SrPtH4 (strontium platinum hydride) (Immm, No. 71), sheared by +2.25% between the [001] and [100] axes by HSE06 hybrid DFT => calculated band gap 2.48 eV